First-principles data

formula & space group & system & method & remark & result \\
\hline
AlTiN$_{2}$ & I4$_{1}$/amd & B$_{i}$ diffusion, along the migration path, B displaces a host N atom and occupies its site & r²SCAN & not checked against measurements; by separate channels that join only at a higher energy & E$_{m}$ in the (001) plane (w/o ZPE) 0.68 eV; E$_{m}$ in the (001) plane (incl. ZPE) 0.63 eV \\
V$_{2}$N & P-31m & O$_{i}$ diffusion & PBEsol on rescaled r2SCAN geometries & not checked against measurements & E$_{m}$ in the (001) plane (w/o ZPE) 1.75 eV; energy barrier to diffusion parallel to the (001) plane with zero-point vibrational energy from r2SCAN 1.73 eV \\
AlTi$_{2}$N & P6$_{3}$/mmc & Cl$_{i}$ diffusion & r²SCAN & not checked against measurements & E$_{m}$ in the (001) plane (w/o ZPE) 1.49 eV; E$_{m}$ in the (001) plane (incl. ZPE) 1.47 eV \\
Al$_{3}$Ti & I4/mmm & S$_{i}$ diffusion & r²SCAN & not checked against measurements & E$_{m}$ in the (001) plane (w/o ZPE) 0.64 eV; E$_{m}$ in the (001) plane (incl. ZPE) 0.62 eV \\